Relaxed structures from a DFT study of V on Al's site at the threading edge (a-type) dislocation in AlN (P63mc)

They can include metastable forms and reference structures, such as a clean host or a free molecule. Learned potentials proposed many of the starting structures, and made any amorphous part.

The defect in the dipole's cell (Al339N340V, charge +1, net moment 1 μB), relaxed in r2SCAN:
680
Lattice="26.4386 0 -0.0002 1.6211 26.9622 -0.0001 0 0 9.9566" pbc="T T T"
Al 21.104 19.163 0.011
Al 18.09 19.363 0.014
Al 16.808 22.193 0.007
Al 18.692 24.705 0
N 19.88 22.058 1.692
N 9.001 9.065 1.819
N 22.241 16.196 1.839
N 23.632 18.928 1.827
N 22.148 0.14 1.899
N 18.88 0.199 1.902
N 25.446 0.233 1.899
N 2.337 0.407 1.896
N 15.55 0.401 1.898
N 5.66 0.587 1.897
N 12.236 0.593 1.899
N 8.951 0.675 1.899
N 20.543 2.822 1.894
N 23.773 2.818 1.894
N 0.605 2.914 1.895
N 17.295 2.918 1.897
N 3.922 3.085 1.896
N 13.988 3.106 1.897
N 7.283 3.3 1.899
N 10.634 3.318 1.9
N 18.992 5.53 1.892
N 22.17 5.476 1.89
N 25.355 5.505 1.891
N 2.14 5.623 1.895
N 15.785 5.663 1.897
N 5.433 5.839 1.903
N 12.498 5.89 1.905
N 8.988 6.252 1.93
N 20.66 8.195 1.882
N 23.723 8.172 1.881
N 17.622 8.311 1.883
N 26.779 8.25 1.88
N 3.346 8.434 1.878
N 14.643 8.505 1.879
N 6.231 8.723 1.855
N 11.778 8.784 1.854
N 22.206 10.878 1.873
N 25.195 10.911 1.872
N 19.23 10.982 1.877
N 1.706 11.088 1.874
N 16.302 11.191 1.88
N 4.611 11.345 1.869
N 13.398 11.413 1.871
N 7.502 11.612 1.855
N 10.497 11.635 1.855
N 20.746 13.628 1.869
N 23.7 13.562 1.862
N 26.622 13.736 1.869
N 17.853 13.889 1.883
N 3.084 13.997 1.873
N 14.931 14.081 1.878
N 6.007 14.223 1.868
N 9.001 14.312 1.867
N 11.998 14.26 1.87
N 25.125 16.354 1.858
N 19.406 16.589 1.886
N 1.56 16.653 1.875
N 16.466 16.76 1.883
N 4.495 16.864 1.874
N 13.512 16.915 1.879
N 7.489 16.978 1.874
N 10.509 16.994 1.876
N 21.068 19.279 1.898
N 26.388 19.294 1.873
N 18.083 19.417 1.885
N 2.892 19.496 1.877
N 5.918 19.623 1.879
N 15.094 19.565 1.887
N 8.983 19.679 1.881
N 12.051 19.658 1.883
N 24.047 21.76 1.905
N 27.377 22.026 1.894
N 4.17 22.201 1.89
N 16.834 22.164 1.898
N 7.364 22.308 1.889
N 10.533 22.338 1.889
N 13.688 22.287 1.891
N 22.104 24.404 1.907
N 25.474 24.497 1.905
N 2.387 24.701 1.897
N 18.716 24.675 1.906
N 5.684 24.871 1.894
N 15.419 24.858 1.897
N 8.94 24.971 1.894
N 12.172 24.968 1.896
Al 20.341 23.769 2.444
Al 18.905 2.022 2.474
Al 22.157 1.961 2.474
Al 25.427 2.038 2.474
Al 2.296 2.2 2.475
Al 15.602 2.204 2.475
Al 5.632 2.389 2.475
Al 12.275 2.403 2.475
Al 8.958 2.49 2.475
Al 20.57 4.627 2.475
Al 23.767 4.621 2.475
Al 0.552 4.71 2.476
Al 17.361 4.724 2.476
Al 3.824 4.873 2.479
Al 14.097 4.902 2.478
Al 7.173 5.087 2.502
Al 10.732 5.118 2.494
Al 19.104 7.33 2.479
Al 22.185 7.274 2.478
Al 25.277 7.301 2.478
Al 1.911 7.415 2.481
Al 16.057 7.46 2.482
Al 4.917 7.607 2.483
Al 13.077 7.656 2.483
Al 7.759 7.917 2.487
Al 10.27 7.958 2.493
Al 20.691 9.985 2.478
Al 23.711 9.96 2.477
Al 26.722 10.042 2.477
Al 17.703 10.109 2.48
Al 3.243 10.231 2.476
Al 14.769 10.307 2.477
Al 6.145 10.502 2.471
Al 11.872 10.556 2.473
Al 9.005 10.763 2.47
Al 22.209 12.652 2.475
Al 25.206 12.686 2.474
Al 19.234 12.766 2.479
Al 1.708 12.878 2.474
Al 16.327 12.993 2.478
Al 4.614 13.133 2.473
Al 13.409 13.198 2.476
Al 7.524 13.362 2.475
Al 10.487 13.383 2.476
Al 23.723 15.314 2.472
Al 20.732 15.39 2.479
Al 26.643 15.514 2.472
Al 17.874 15.691 2.48
Al 3.092 15.788 2.474
Al 14.94 15.869 2.48
Al 6.021 15.996 2.476
Al 11.988 16.031 2.478
Al 9.001 16.079 2.476
Al 22.248 17.906 2.456
Al 25.105 18.11 2.468
Al 1.489 18.445 2.476
Al 19.523 18.404 2.483
Al 16.537 18.541 2.487
Al 4.441 18.646 2.475
Al 13.541 18.695 2.479
Al 7.463 18.757 2.475
Al 10.509 18.772 2.476
Al 22.745 20.434 2.467
Al 25.857 21.024 2.463
Al 18.33 21.173 2.455
Al 2.62 21.264 2.468
Al 15.212 21.346 2.479
Al 5.799 21.403 2.471
Al 12.09 21.443 2.476
Al 8.954 21.462 2.474
Al 23.847 23.57 2.475
Al 27.216 23.806 2.472
Al 4.08 23.984 2.472
Al 17.003 23.955 2.476
Al 7.333 24.097 2.473
Al 10.549 24.129 2.474
Al 13.759 24.079 2.475
Al 22.131 26.266 2.473
Al 25.441 26.314 2.473
Al 2.334 26.493 2.474
Al 18.788 26.479 2.473
Al 5.654 26.665 2.473
Al 15.469 26.659 2.474
Al 8.939 26.771 2.473
Al 12.193 26.77 2.474
N 7.726 7.832 4.341
N 10.3 7.857 4.342
N 9.009 10.733 4.327
N 23.729 15.291 4.345
N 22.239 17.856 4.315
N 25.089 18.1 4.336
N 18.903 2.034 4.386
N 22.154 1.974 4.385
N 25.427 2.06 4.384
N 2.298 2.229 4.385
N 15.604 2.223 4.386
N 5.638 2.416 4.389
N 12.275 2.423 4.39
N 8.961 2.511 4.39
N 20.57 4.635 4.38
N 23.766 4.632 4.379
N 0.549 4.727 4.38
N 17.365 4.733 4.382
N 3.821 4.895 4.384
N 14.105 4.917 4.386
N 7.197 5.123 4.392
N 10.728 5.141 4.392
N 19.109 7.325 4.371
N 22.185 7.273 4.371
N 25.272 7.301 4.37
N 1.899 7.408 4.367
N 16.073 7.447 4.37
N 4.888 7.584 4.361
N 13.112 7.627 4.362
N 20.687 9.975 4.366
N 23.712 9.952 4.364
N 26.728 10.029 4.363
N 17.697 10.091 4.368
N 3.25 10.212 4.363
N 14.767 10.286 4.367
N 6.151 10.475 4.353
N 11.87 10.526 4.353
N 22.205 12.64 4.36
N 19.217 12.745 4.364
N 25.217 12.671 4.357
N 1.724 12.859 4.362
N 16.315 12.972 4.369
N 4.63 13.112 4.36
N 13.399 13.178 4.363
N 7.535 13.343 4.35
N 10.483 13.364 4.351
N 20.711 15.362 4.355
N 26.653 15.499 4.356
N 17.862 15.67 4.372
N 3.103 15.77 4.363
N 14.935 15.857 4.371
N 6.03 15.982 4.361
N 11.985 16.019 4.364
N 9.004 16.069 4.36
N 1.478 18.428 4.365
N 19.508 18.371 4.374
N 16.555 18.544 4.38
N 4.438 18.639 4.368
N 13.55 18.692 4.374
N 7.463 18.754 4.369
N 10.512 18.77 4.37
N 22.643 20.534 4.386
N 25.813 21.037 4.394
N 18.417 21.198 4.362
N 2.602 21.273 4.384
N 5.793 21.412 4.379
N 12.103 21.449 4.38
N 15.245 21.352 4.384
N 8.957 21.47 4.378
N 23.826 23.596 4.4
N 20.355 23.719 4.359
N 27.205 23.83 4.389
N 4.076 24.007 4.385
N 17.022 23.963 4.391
N 7.335 24.115 4.383
N 10.555 24.143 4.383
N 13.771 24.091 4.386
N 22.122 26.268 4.393
N 25.437 26.337 4.39
N 2.333 26.522 4.386
N 18.794 26.491 4.385
N 5.657 26.692 4.386
N 15.474 26.676 4.388
N 8.944 26.792 4.386
N 12.198 26.788 4.387
Al 5.423 5.851 4.94
Al 12.511 5.899 4.937
Al 8.992 6.311 4.861
Al 9.004 9.006 4.94
Al 18.879 0.237 4.964
Al 22.157 0.172 4.962
Al 25.455 0.266 4.963
Al 2.342 0.44 4.963
Al 15.543 0.437 4.966
Al 5.662 0.614 4.962
Al 12.23 0.62 4.962
Al 8.949 0.697 4.961
Al 20.545 2.846 4.962
Al 23.779 2.843 4.961
Al 0.609 2.943 4.961
Al 17.294 2.946 4.961
Al 3.923 3.115 4.959
Al 13.986 3.135 4.959
Al 7.283 3.331 4.953
Al 10.632 3.345 4.953
Al 18.997 5.542 4.96
Al 22.172 5.489 4.961
Al 25.354 5.519 4.96
Al 2.133 5.638 4.956
Al 15.795 5.675 4.955
Al 20.661 8.192 4.964
Al 23.723 8.171 4.964
Al 26.779 8.247 4.963
Al 17.625 8.302 4.965
Al 3.342 8.422 4.963
Al 14.65 8.487 4.963
Al 6.235 8.691 4.954
Al 11.774 8.745 4.955
Al 22.206 10.866 4.967
Al 25.204 10.898 4.965
Al 19.222 10.963 4.968
Al 1.719 11.07 4.963
Al 16.292 11.167 4.965
Al 4.625 11.322 4.961
Al 13.386 11.387 4.963
Al 7.516 11.582 4.959
Al 10.488 11.605 4.96
Al 23.708 13.542 4.966
Al 20.736 13.601 4.969
Al 26.638 13.718 4.963
Al 17.838 13.857 4.967
Al 3.103 13.973 4.962
Al 14.916 14.056 4.967
Al 6.023 14.201 4.963
Al 11.985 14.238 4.965
Al 9.002 14.294 4.962
Al 22.242 16.164 4.964
Al 25.129 16.336 4.963
Al 19.398 16.538 4.97
Al 1.571 16.629 4.964
Al 16.459 16.734 4.974
Al 4.505 16.845 4.966
Al 13.501 16.896 4.97
Al 7.492 16.966 4.965
Al 10.504 16.981 4.966
Al 23.586 18.909 4.957
Al 21.104 19.126 4.993
Al 26.361 19.267 4.971
Al 18.108 19.392 4.985
Al 2.879 19.482 4.971
Al 5.912 19.618 4.968
Al 15.095 19.551 4.977
Al 8.98 19.676 4.967
Al 12.049 19.652 4.97
Al 24.039 21.769 4.967
Al 27.369 22.038 4.968
Al 4.166 22.214 4.967
Al 16.84 22.177 4.972
Al 7.362 22.319 4.966
Al 10.532 22.346 4.967
Al 13.689 22.294 4.971
Al 22.134 24.443 4.963
Al 25.487 24.531 4.966
Al 2.391 24.73 4.966
Al 18.699 24.72 4.969
Al 5.686 24.895 4.965
Al 15.409 24.884 4.97
Al 8.939 24.99 4.964
Al 12.167 24.986 4.965
Al 19.879 22.099 5.105
N 6.231 8.723 6.833
N 11.778 8.785 6.832
N 9.001 9.065 6.797
N 4.611 11.345 6.848
N 13.398 11.413 6.849
N 7.502 11.612 6.833
N 10.497 11.635 6.833
N 20.746 13.626 6.847
N 23.701 13.561 6.84
N 26.622 13.737 6.848
N 6.007 14.223 6.847
N 9.001 14.312 6.845
N 11.998 14.26 6.849
N 22.244 16.193 6.819
N 25.124 16.356 6.836
N 23.629 18.942 6.814
N 22.148 0.143 6.878
N 18.88 0.204 6.881
N 25.446 0.233 6.877
N 2.337 0.407 6.875
N 15.552 0.402 6.878
N 5.66 0.587 6.875
N 12.236 0.593 6.877
N 8.951 0.674 6.877
N 20.543 2.824 6.873
N 23.774 2.819 6.873
N 0.605 2.914 6.873
N 17.295 2.919 6.876
N 3.922 3.085 6.875
N 13.988 3.106 6.876
N 7.283 3.3 6.877
N 10.634 3.318 6.878
N 18.992 5.531 6.87
N 22.17 5.477 6.868
N 25.355 5.505 6.869
N 2.14 5.623 6.873
N 15.785 5.663 6.875
N 5.433 5.839 6.881
N 12.498 5.89 6.883
N 8.988 6.252 6.908
N 20.66 8.195 6.86
N 23.723 8.172 6.859
N 17.622 8.311 6.862
N 26.779 8.25 6.859
N 3.346 8.434 6.856
N 14.643 8.505 6.858
N 22.206 10.878 6.852
N 25.196 10.91 6.85
N 19.23 10.982 6.855
N 1.706 11.088 6.852
N 16.302 11.191 6.858
N 17.852 13.888 6.861
N 3.084 13.997 6.852
N 14.931 14.082 6.856
N 19.403 16.582 6.866
N 1.56 16.653 6.853
N 16.466 16.761 6.862
N 4.495 16.864 6.853
N 13.512 16.915 6.858
N 7.489 16.978 6.852
N 10.509 16.994 6.854
N 21.07 19.236 6.863
N 26.388 19.295 6.851
N 18.089 19.426 6.867
N 2.892 19.496 6.856
N 5.917 19.623 6.858
N 15.095 19.566 6.866
N 8.983 19.679 6.859
N 12.052 19.658 6.862
N 24.04 21.763 6.884
N 19.98 22.006 6.895
N 27.374 22.026 6.873
N 4.17 22.201 6.868
N 16.85 22.16 6.869
N 7.364 22.308 6.867
N 10.534 22.338 6.867
N 13.693 22.286 6.87
N 22.104 24.412 6.887
N 25.474 24.498 6.884
N 2.386 24.701 6.875
N 18.723 24.68 6.878
N 5.684 24.871 6.872
N 15.421 24.857 6.876
N 8.94 24.971 6.872
N 12.173 24.967 6.874
Al 6.145 10.502 7.45
Al 9.005 10.763 7.448
Al 22.253 17.903 7.439
Al 25.101 18.116 7.445
Al 22.691 20.454 7.425
Al 25.846 21.024 7.439
Al 18.385 21.196 7.414
Al 2.618 21.264 7.446
Al 5.799 21.403 7.45
Al 23.839 23.574 7.446
Al 20.348 23.727 7.427
Al 27.214 23.806 7.45
Al 17.013 23.952 7.445
Al 22.129 26.264 7.446
Al 18.905 2.023 7.453
Al 22.157 1.962 7.451
Al 25.427 2.038 7.453
Al 2.297 2.2 7.453
Al 15.603 2.205 7.453
Al 5.632 2.389 7.454
Al 12.275 2.402 7.453
Al 8.958 2.49 7.453
Al 20.57 4.628 7.454
Al 23.768 4.621 7.453
Al 0.552 4.71 7.455
Al 17.361 4.724 7.455
Al 3.824 4.873 7.457
Al 14.097 4.902 7.457
Al 7.173 5.086 7.481
Al 10.732 5.117 7.472
Al 19.104 7.33 7.458
Al 22.185 7.274 7.456
Al 25.277 7.302 7.456
Al 1.911 7.415 7.459
Al 16.056 7.46 7.46
Al 4.917 7.607 7.461
Al 13.077 7.656 7.461
Al 7.759 7.917 7.465
Al 10.27 7.958 7.471
Al 20.691 9.985 7.457
Al 23.711 9.96 7.455
Al 26.722 10.041 7.455
Al 17.703 10.109 7.458
Al 3.243 10.231 7.454
Al 14.769 10.307 7.455
Al 11.872 10.556 7.451
Al 22.209 12.652 7.453
Al 25.206 12.686 7.453
Al 19.234 12.766 7.458
Al 1.708 12.878 7.452
Al 16.327 12.993 7.456
Al 4.614 13.133 7.451
Al 13.409 13.198 7.454
Al 7.524 13.362 7.453
Al 10.487 13.383 7.454
Al 23.724 15.312 7.45
Al 20.732 15.389 7.456
Al 26.642 15.515 7.45
Al 17.872 15.689 7.459
Al 3.092 15.788 7.452
Al 14.94 15.87 7.457
Al 6.021 15.996 7.454
Al 11.988 16.031 7.456
Al 9.001 16.079 7.455
Al 1.488 18.445 7.454
Al 19.522 18.4 7.457
Al 16.543 18.547 7.458
Al 4.441 18.647 7.454
Al 13.543 18.696 7.457
Al 7.463 18.757 7.453
Al 10.509 18.772 7.454
Al 15.225 21.348 7.451
Al 12.093 21.443 7.453
Al 8.954 21.462 7.452
Al 4.079 23.984 7.45
Al 7.333 24.096 7.451
Al 10.55 24.129 7.452
Al 13.762 24.078 7.452
Al 25.441 26.314 7.45
Al 2.334 26.493 7.452
Al 18.791 26.474 7.452
Al 5.654 26.665 7.451
Al 15.471 26.658 7.451
Al 8.939 26.771 7.451
Al 12.194 26.77 7.452
N 19.109 7.325 9.35
N 22.185 7.273 9.349
N 25.272 7.302 9.348
N 1.899 7.409 9.346
N 16.073 7.447 9.348
N 4.888 7.584 9.34
N 13.112 7.627 9.341
N 7.726 7.832 9.319
N 10.3 7.857 9.321
N 20.687 9.975 9.345
N 23.712 9.953 9.343
N 26.728 10.03 9.342
N 17.697 10.091 9.346
N 3.25 10.212 9.341
N 14.767 10.286 9.345
N 6.151 10.475 9.331
N 11.87 10.525 9.331
N 9.008 10.733 9.305
N 22.205 12.641 9.338
N 19.218 12.746 9.343
N 25.216 12.672 9.336
N 1.724 12.86 9.34
N 16.315 12.972 9.348
N 4.63 13.112 9.339
N 13.399 13.178 9.341
N 7.535 13.342 9.329
N 10.483 13.364 9.329
N 23.727 15.294 9.323
N 20.712 15.364 9.333
N 26.653 15.499 9.334
N 3.103 15.77 9.342
N 14.932 15.855 9.348
N 6.03 15.982 9.339
N 11.984 16.019 9.342
N 9.004 16.069 9.338
N 22.229 17.867 9.302
N 25.09 18.099 9.313
N 1.478 18.428 9.343
N 4.437 18.638 9.347
N 7.463 18.754 9.347
N 10.51 18.769 9.348
N 18.902 2.032 9.365
N 22.155 1.976 9.363
N 25.428 2.061 9.362
N 2.298 2.229 9.363
N 15.604 2.222 9.364
N 5.638 2.417 9.368
N 12.275 2.423 9.368
N 8.961 2.511 9.368
N 20.57 4.635 9.358
N 23.766 4.633 9.357
N 0.549 4.727 9.358
N 17.365 4.733 9.36
N 3.821 4.895 9.363
N 14.105 4.917 9.364
N 7.197 5.124 9.37
N 10.728 5.142 9.371
N 17.863 15.671 9.352
N 19.507 18.379 9.355
N 16.545 18.539 9.355
N 13.546 18.691 9.352
N 22.648 20.544 9.358
N 25.815 21.037 9.372
N 18.359 21.197 9.363
N 2.603 21.273 9.362
N 5.793 21.412 9.357
N 12.099 21.448 9.357
N 15.235 21.353 9.362
N 8.955 21.47 9.356
N 23.832 23.599 9.379
N 20.362 23.749 9.374
N 27.207 23.83 9.367
N 4.076 24.007 9.363
N 17.016 23.963 9.366
N 7.334 24.115 9.361
N 10.554 24.143 9.361
N 13.769 24.091 9.364
N 22.126 26.273 9.371
N 25.439 26.338 9.368
N 2.334 26.522 9.365
N 18.791 26.482 9.369
N 5.657 26.692 9.364
N 15.473 26.678 9.366
N 8.944 26.793 9.364
N 12.197 26.788 9.365
Al 8.992 6.311 9.839
Al 18.877 0.233 9.941
Al 22.16 0.176 9.939
Al 25.456 0.267 9.941
Al 2.342 0.44 9.941
Al 15.543 0.435 9.942
Al 5.662 0.614 9.94
Al 12.229 0.621 9.94
Al 8.948 0.697 9.939
Al 20.544 2.846 9.94
Al 23.779 2.844 9.939
Al 0.609 2.943 9.939
Al 17.293 2.946 9.939
Al 3.923 3.115 9.937
Al 13.986 3.134 9.937
Al 7.283 3.331 9.931
Al 10.632 3.345 9.931
Al 18.997 5.542 9.938
Al 22.172 5.489 9.939
Al 25.354 5.52 9.938
Al 2.133 5.638 9.934
Al 15.795 5.674 9.933
Al 5.423 5.851 9.918
Al 12.512 5.899 9.915
Al 20.661 8.192 9.943
Al 23.723 8.171 9.942
Al 26.779 8.247 9.941
Al 17.625 8.302 9.943
Al 3.342 8.422 9.941
Al 14.65 8.487 9.942
Al 6.235 8.691 9.932
Al 11.774 8.745 9.933
Al 9.004 9.006 9.919
Al 22.206 10.867 9.945
Al 25.203 10.899 9.944
Al 19.222 10.964 9.946
Al 1.719 11.071 9.942
Al 16.292 11.167 9.943
Al 4.625 11.322 9.939
Al 13.386 11.387 9.942
Al 7.516 11.582 9.937
Al 10.488 11.605 9.938
Al 23.708 13.544 9.945
Al 20.736 13.603 9.948
Al 26.638 13.718 9.941
Al 17.839 13.858 9.945
Al 3.103 13.973 9.94
Al 14.915 14.054 9.946
Al 6.023 14.201 9.941
Al 11.984 14.237 9.943
Al 9.002 14.294 9.94
Al 22.241 16.17 9.941
Al 25.129 16.336 9.941
Al 19.401 16.541 9.946
Al 1.571 16.629 9.942
Al 4.504 16.845 9.944
Al 13.5 16.895 9.948
Al 7.491 16.966 9.944
Al 10.504 16.981 9.945
Al 23.587 18.914 9.924
Al 26.361 19.267 9.948
Al 2.879 19.482 9.949
Al 5.912 19.618 9.946
Al 8.979 19.676 9.946
Al 12.046 19.652 9.948
Al 24.047 21.768 9.937
V 19.95 21.981 9.93
Al 27.37 22.038 9.944
Al 4.166 22.214 9.945
Al 7.361 22.319 9.944
Al 10.529 22.346 9.945
Al 13.681 22.295 9.948
Al 22.164 24.459 9.946
Al 25.492 24.533 9.944
Al 2.392 24.731 9.944
Al 5.686 24.895 9.943
Al 15.405 24.888 9.945
Al 8.939 24.99 9.943
Al 12.166 24.987 9.943
Al 16.455 16.729 9.951
Al 15.089 19.552 9.954
